{"compound": "monoclinic HfO2", "system": "Fe in an interstitial position, spin magnetic moments of 4 and 3 μB in charge states +2 and +1, respectively", "method": "DFT (r2SCAN)", "remark": "the spin is unsure; a lower electronic state was found; such values missed their lab check", "relaxation energy (charge +2, from the geometry of charge +1) [eV]": 0.88, "Huang Rhys factor (charge +2, from the geometry of charge +1)": 20, "effective phonon energy (charge +2, along the +2/+1 configuration coordinate) [meV]": 35, "relaxation energy (charge +1, from the geometry of charge +2) [eV]": 0.86, "Huang Rhys factor (charge +1, from the geometry of charge +2)": 20, "effective phonon energy (charge +1, along the +2/+1 configuration coordinate) [meV]": 34}
{"compound": "4H-SiC", "space_group": "P63mc", "system": "interstitial H next to interstitial O, net spin 1 μB at charge 0 and 0 μB at charge -1, in a metastable form at charge 0", "method": "hybrid DFT (HSE06)", "remark": "one charge is never the lowest (negative U); such values missed their lab check", "relaxation energy (charge 0, from the geometry of charge -1) [eV]": 0.50, "Huang Rhys factor (charge 0, from the geometry of charge -1)": 6.1, "effective phonon energy (charge 0, along the 0/-1 configuration coordinate) [meV]": 78, "relaxation energy (charge -1, from the geometry of charge 0) [eV]": 0.70, "Huang Rhys factor (charge -1, from the geometry of charge 0)": 7.3, "effective phonon energy (charge -1, along the 0/-1 configuration coordinate) [meV]": 93}